{"compound": "amorphous indium zinc oxide with an atomic In:Zn ratio of 1:1", "system": "Zn atom (bonded to 4 O; 2.01 Å from the defect) at an O vacancy (charge +2; the missing O was bonded to 1 In and 3 Zn; nearest metals Zn at 2.0 Å, Zn at 2.2 Å, Zn at 2.5 Å, In at 2.6 Å and Zn at 3.4 Å)", "method": "LAK on r²SCAN geometries", "remark": "such values missed their lab check; a learned potential made the glass", "⁶⁷Zn NQCC (C_Q) [MHz]": -21.2}
{"compound": "amorphous InGaZnO4 (cooled at 3 K/ps)", "system": "Zn atom (bonded to 4 O at 1.97 to 1.99 Å), defect-free, quenched sample 2", "method": "r2SCAN", "remark": "such values missed their lab check; a learned potential made the glass", "⁶⁷Zn NQCC (C_Q) [MHz]": -6.3, "quadrupolar asymmetry parameter ηQ": 0.23}
{"compound": "amorphous Ga-Zn oxide (Ga:Zn = 1:2)", "system": "Zn atom (bonded to 5 O; to 4 O without the defect; 3.16 Å from the defect) at interstitial H (charge +1; as a hydroxyl; nearest metals Zn at 2.3 Å, Zn at 2.4 Å, Ga at 2.5 Å, Zn at 2.5 Å and Zn at 2.6 Å)", "method": "r2SCAN", "remark": "such values missed their lab check; a learned potential made the glass", "⁶⁷Zn NQCC (C_Q) [MHz]": 18.2, "quadrupolar asymmetry parameter ηQ": 0.66}
{"compound": "amorphous In-Ga-Zn oxide (In:Ga:Zn = 1:1:4)", "system": "Zn atom (bonded to 5 O at 1.89 to 2.36 Å), defect-free, quenched sample 1", "method": "r²SCAN with semicore states", "remark": "such values missed their lab check; a learned potential made the glass; the sign means little, as η is near 1", "⁶⁷Zn NQCC (C_Q) [MHz]": 30.7}
{"compound": "amorphous phase of In-Ga-Zn-O with 4:2:3 cation stoichiometry", "system": "Zn atom (bonded to 4 O; 2.34 Å from the defect) at interstitial H (charge +1; as a hydroxyl; nearest metals Zn at 2.3 Å, Zn at 2.4 Å, Zn at 2.8 Å, In at 2.9 Å and Zn at 2.9 Å)", "method": "LAK on r²SCAN geometries", "remark": "such values missed their lab check; a learned potential made the glass", "⁶⁷Zn NQCC (C_Q) [MHz]": 10.5}
{"compound": "amorphous indium zinc oxide with an atomic In:Zn ratio of 1:3", "system": "Zn atom (bonded to 4 O at 1.97 to 2.09 Å), quenched, defect-free, sample ID 4", "method": "r²SCAN with semicore states", "remark": "such values missed their lab check; a learned potential made the glass", "⁶⁷Zn NQCC (C_Q) [MHz]": 22.4}
{"compound": "amorphous In-Zn oxide (In:Zn = 1:5)", "system": "Zn atom (neighbours O at 1.94, 1.95, 1.96 and 2.09 Å; nearest metal Zn at 2.91 Å; 2.46 Å from the defect) at interstitial H (charge +1; as a hydroxyl; nearest metals Zn at 2.4 Å, Zn at 2.5 Å, Zn at 2.5 Å, Zn at 2.6 Å and Zn at 2.7 Å)", "method": "r2SCAN", "remark": "such values missed their lab check; a learned potential made the glass; includes a lasting rearrangement of the glass", "⁶⁷Zn NQCC (C_Q) [MHz]": 17.2, "quadrupolar asymmetry parameter ηQ": 0.14}
{"compound": "amorphous phase of In-Ga-Zn-O with 1:1:2 cation stoichiometry", "system": "Zn atom (bonded to 4 O; 3.90 Å from the defect) at an O vacancy holding one H (charge +1; as H on metal; the missing O was bonded to 2 In and 2 Zn; nearest metals Zn at 1.9 Å, In at 2.1 Å, In at 2.5 Å, Zn at 3.0 Å and Ga at 3.4 Å)", "method": "HSE06 on r²SCAN geometries", "remark": "such values missed their lab check; a learned potential made the glass", "⁶⁷Zn NQCC (C_Q) [MHz]": -5.9}
{"compound": "amorphous phase of In-Ga-Zn-O with 1:3:2 cation stoichiometry", "system": "Zn atom (bonded to 5 O; 3.61 Å from the defect) at an O vacancy (charge +2; the missing O was bonded to 2 Ga and 1 Zn; nearest metals Ga at 2.3 Å, Zn at 2.7 Å, Ga at 3.2 Å, Ga at 3.4 Å and Zn at 3.5 Å)", "method": "LAK on r²SCAN geometries", "remark": "such values missed their lab check; a learned potential made the glass", "⁶⁷Zn NQCC (C_Q) [MHz]": 5.3}
{"compound": "amorphous In-Ga-Zn oxide (In:Ga:Zn = 4:1:1)", "system": "Zn atom (bonded to 4 O; 3.64 Å from the defect) at an O vacancy holding one H (charge +1; as H on metal; the missing O was bonded to 2 In and 2 Ga; nearest metals Ga at 1.8 Å, Ga at 2.0 Å, In at 2.3 Å, In at 2.4 Å and Ga at 3.4 Å)", "method": "r2SCAN", "remark": "such values missed their lab check; a learned potential made the glass", "⁶⁷Zn NQCC (C_Q) [MHz]": -26.5, "quadrupolar asymmetry parameter ηQ": 0.87}
{"compound": "amorphous phase of In-Ga-Zn-O with 2:2:1 cation stoichiometry", "system": "Zn atom (bonded to 4 O at 1.92 to 2.01 Å), quenched, defect-free, sample ID 7", "method": "r²SCAN with semicore states", "remark": "such values missed their lab check; a learned potential made the glass; the sign means little, as η is near 1", "⁶⁷Zn NQCC (C_Q) [MHz]": -21.1}
{"compound": "amorphous phase of In-Ga-Zn-O with 3:1:1 cation stoichiometry", "system": "Zn atom (bonded to 4 O; to 5 O without the defect; 2.34 Å from the defect) at an O vacancy holding two H (charge +2; as one H on metal and a hydroxyl; the missing O was bonded to 3 In; nearest metals In at 1.8 Å, In at 2.5 Å, In at 2.7 Å, Zn at 3.3 Å and In at 3.5 Å)", "method": "LAK on r²SCAN geometries", "remark": "such values missed their lab check; a learned potential made the glass", "⁶⁷Zn NQCC (C_Q) [MHz]": 31.9}
{"compound": "amorphous phase of In-Ga-Zn-O with 5:1:6 cation stoichiometry", "system": "Zn atom (bonded to 4 O; 2.25 Å from the defect) at an O vacancy (charge +2; the missing O was bonded to 2 In and 2 Zn; nearest metals In at 2.2 Å, Zn at 2.2 Å, Zn at 2.2 Å, In at 2.3 Å and Zn at 3.6 Å)", "method": "r2SCAN", "remark": "such values missed their lab check; a learned potential made the glass; includes a lasting rearrangement of the glass", "⁶⁷Zn NQCC (C_Q) [MHz]": 21.1, "quadrupolar asymmetry parameter ηQ": 0.61}
{"compound": "amorphous phase of In-Ga-Zn-O with 2:1:3 cation stoichiometry", "system": "Zn atom (bonded to 4 O at 1.88 to 2.17 Å), quenched, defect-free, sample ID 2", "method": "r2SCAN", "remark": "such values missed their lab check; a learned potential made the glass", "⁶⁷Zn NQCC (C_Q) [MHz]": -32.2, "quadrupolar asymmetry parameter ηQ": 0.72}
{"compound": "amorphous In-Ga-Zn oxide (In:Ga:Zn = 5:1:3)", "system": "Zn atom (bonded to 5 O; 3.95 Å from the defect) at an O vacancy holding one H (charge -1; as H on metal; the missing O was bonded to 1 Ga and 2 Zn; nearest metals Zn at 2.0 Å, Zn at 2.0 Å, Ga at 2.1 Å, In at 2.6 Å and Ga at 3.3 Å)", "method": "HSE06 on r²SCAN geometries", "remark": "such values missed their lab check; a learned potential made the glass; metals trap two of the electrons, and in HSE06 such forms are almost never as stable as charge +1", "⁶⁷Zn NQCC (C_Q) [MHz]": 14.4}
{"compound": "amorphous phase of In-Ga-Zn-O with 3:1:2 cation stoichiometry", "system": "Zn atom (bonded to 4 O at 1.95 to 2.01 Å), quenched, defect-free, sample ID 5", "method": "r²SCAN with semicore states", "remark": "such values missed their lab check; a learned potential made the glass; the sign means little, as η is near 1", "⁶⁷Zn NQCC (C_Q) [MHz]": -12.9}